Co2AgCu2 (P3m1) was studied in PBEsol+DMFT, where its largest lasting moment of a d shell in the paramagnet equals 1.164 μB and its largest instantaneous moment of a d shell equals 1.726 μB.

A (111) thin film of Pt3Co (roughly 11 Å in thickness, outermost Co sites occupied by Fe) was studied in PBEsol+DMFT, where its largest lasting moment of a d shell in the paramagnet equals 2.999 μB and its largest instantaneous moment of a d shell equals 3.126 μB.

Within PBEsol+DMFT, CoFe6 (R-3m, #166) is found to have a largest lasting moment of a d shell in the paramagnet of 1.913 μB and a largest instantaneous moment of a d shell of 2.403 μB.

Al substituting for Co in ZrCo4Au (F-43m) (1 in 16) was studied in PBEsol+DMFT, where its largest lasting moment of a d shell in the paramagnet equals 0.717 μB and its largest instantaneous moment of a d shell equals 1.567 μB.

The (001) surface plane of Ni5Co (P2/m, #10) (slab thickness = 6.0 Å) was studied in PBEsol+DMFT, where its largest lasting moment of a d shell in the paramagnet equals 1.251 μB, its largest instantaneous moment of a d shell equals 1.738 μB and its mass enhancement of the quasiparticles equals 3.040.

Within PBEsol+DMFT, a substitutional Pt impurity at the Co site (Pt_Co) (5-fold site) in Co3RhLa2As4 (C222, #21) (1/9 substitution) is found to have a largest lasting moment of a d shell in the paramagnet of 0.661 μB and a largest instantaneous moment of a d shell of 1.532 μB.

The (010) surface plane of GaNiAg2F8 (Cmmm, #65) (slab thickness = 3.7 Å) was studied in PBEsol+DMFT, where its largest lasting moment of a d shell in the paramagnet equals 1.893 μB and its largest instantaneous moment of a d shell equals 1.922 μB.

FeSc5 (C2/m, #12) was studied in PBEsol+DMFT, where its largest lasting moment of a d shell in the paramagnet equals 0.185 μB, its largest instantaneous moment of a d shell equals 1.688 μB and its mass enhancement of the quasiparticles equals 1.040.

Within PBEsol+DMFT, a substitutional Ag impurity at the Cu site (Ag_Cu) in GaCuMn (P6_3/mmc, #194) (1/12 substitution) is found to have a largest lasting moment of a d shell in the paramagnet of 3.103 μB and a largest instantaneous moment of a d shell of 3.352 μB.

A substitutional Co impurity at the Mn site (Co_Mn) (site 2 of 2) in SnMn2CaO6 (R3, #146) (1/8 substitution) was studied in PBEsol+DMFT, where its largest lasting moment of a d shell in the paramagnet equals 4.801 μB and its largest instantaneous moment of a d shell equals 4.821 μB.

A neutral O vacancy (site 3 of 4) in HFeO2 (P1) (32-atom cell) was studied in PBEsol+DMFT, where its largest lasting moment of a d shell in the paramagnet equals 4.717 μB and its largest instantaneous moment of a d shell equals 4.743 μB.

AuPt5V4 (P4/mmm, #123) was studied in PBEsol+DMFT, where its largest lasting moment of a d shell in the paramagnet equals 0.388 μB, its largest instantaneous moment of a d shell equals 1.956 μB and its mass enhancement of the quasiparticles equals 1.323.

dicobalt germanide (Pnma, #62) was studied in PBEsol+DMFT, where its largest lasting moment of a d shell in the paramagnet equals 0.383 μB, its largest instantaneous moment of a d shell equals 1.452 μB and its mass enhancement of the quasiparticles equals 1.708.

Pt9CrSc2 (P4/mmm, #123) was studied in PBEsol+DMFT, where its largest lasting moment of a d shell in the paramagnet equals 3.777 μB and its largest instantaneous moment of a d shell equals 3.970 μB.

Within PBEsol+DMFT, a substitutional Fe impurity at the Pd site (Fe_Pd) in PdPbF4 (I4/mcm, #140) (1/4 substitution) is found to have a largest lasting moment of a d shell in the paramagnet of 3.904 μB and a largest instantaneous moment of a d shell of 3.917 μB.

A substitutional Ag impurity at the Al site (Ag_Al) in manganese aluminum (Pm-3m, #221) (1/16 substitution) was studied in PBEsol+DMFT, where its largest lasting moment of a d shell in the paramagnet equals 2.737 μB and its largest instantaneous moment of a d shell equals 3.080 μB.

Ni7Fe2 (P-31m, #162) was studied in PBEsol+DMFT, where its largest lasting moment of a d shell in the paramagnet equals 2.238 μB and its largest instantaneous moment of a d shell equals 2.581 μB.

Within PBEsol+DMFT, Mn2TiSb (Fm-3m, #225) is found to have a largest lasting moment of a d shell in the paramagnet of 0.507 μB and a largest instantaneous moment of a d shell of 1.958 μB.

Within PBEsol+DMFT, Ni substituting for Li in β-LiPb (Pm-3m) (25% Ni) is found to have a largest lasting moment of a d shell in the paramagnet of 0.083 μB and a largest instantaneous moment of a d shell of 0.938 μB.

Within PBEsol+DMFT, MoCrSr4O8 (Cmmm, #65) is found to have a largest lasting moment of a d shell in the paramagnet of 2.770 μB and a largest instantaneous moment of a d shell of 2.962 μB.

Within PBEsol+DMFT, the (0001) surface plane of Pd2Se3 (R-3c, #167) (slab thickness = 8.2 Å) is found to have a largest lasting moment of a d shell in the paramagnet of 0.102 μB, a largest instantaneous moment of a d shell of 0.943 μB and a mass enhancement of the quasiparticles of 1.081.

Within PBEsol+DMFT, a neutral Al vacancy (V_Al) (next to 4 Al, 4 Cu and 4 Mn) in Al4CuMn3 (P4/mmm, #123) (32-atom supercell) is found to have a largest lasting moment of a d shell in the paramagnet of 2.759 μB and a largest instantaneous moment of a d shell of 3.098 μB.

Within PBEsol+DMFT, the (110) surface plane of Rh4MnHf5 (P4/mmm, #123) (slab thickness = 4.5 Å) is found to have a largest lasting moment of a d shell in the paramagnet of 1.970 μB and a largest instantaneous moment of a d shell of 2.662 μB.

Within PBEsol+DMFT, a substitutional Al impurity at the Fe site (Al_Fe) (next to 8 Fe) in Fe3Ge (Fm-3m, #225) (1/24 substitution) is found to have a largest lasting moment of a d shell in the paramagnet of 2.422 μB and a largest instantaneous moment of a d shell of 2.659 μB.

ZnNi4O5 (C2/m, #12) was studied in PBEsol+DMFT (remark: not the ground state), where its largest lasting moment of a d shell in the paramagnet equals 1.888 μB and its largest instantaneous moment of a d shell equals 1.916 μB.

Within PBEsol+DMFT, NbW4Mo (C2/m) is found to have a largest lasting moment of a d shell in the paramagnet of 0.000 μB, a largest instantaneous moment of a d shell of 1.718 μB and a mass enhancement of the quasiparticles of 1.028.

Within PBEsol+DMFT, a (110) thin film of Pt3Fe2V (~8 Å thick ({110} of the parent tetragonal lattice), outermost Fe replaced by Os) is found to have a largest lasting moment of a d shell in the paramagnet of 2.101 μB and a largest instantaneous moment of a d shell of 2.535 μB.

Within PBEsol+DMFT, a neutral C interstitial in ZrCoC (P-62m) (27-atom cell) is found to have a largest lasting moment of a d shell in the paramagnet of 0.642 μB and a largest instantaneous moment of a d shell of 1.530 μB.

A substitutional Cd impurity at the Co site (Cd_Co) in L21 AlCo2Nb (Cd doping level: 6.25%) was studied in PBEsol+DMFT, where its largest lasting moment of a d shell in the paramagnet equals 0.641 μB and its largest instantaneous moment of a d shell equals 1.719 μB.

Within PBEsol+DMFT, a neutral interstitial H atom (H_i) in BiMn2Te (P-6m2, #187) (32-atom supercell) is found to have a largest lasting moment of a d shell in the paramagnet of 3.397 μB and a largest instantaneous moment of a d shell of 3.559 μB.

Ag4Ti3 (I4/mmm, #139) was studied in PBEsol+DMFT, where its largest lasting moment of a d shell in the paramagnet equals 0.660 μB and its largest instantaneous moment of a d shell equals 1.792 μB.

The (010) surface plane of RhIr2Cr (Ama2, #40) (slab thickness = 9.3 Å) was studied in PBEsol+DMFT, where its largest lasting moment of a d shell in the paramagnet equals 2.312 μB and its largest instantaneous moment of a d shell equals 2.983 μB.